- Al2CoPt (space group P2_1, No. 4): r²SCAN magnetic moment 0.26 μB/atom
- MoNi7 (space group Fm-3m, No. 225): r²SCAN magnetic moment 0.28 μB/atom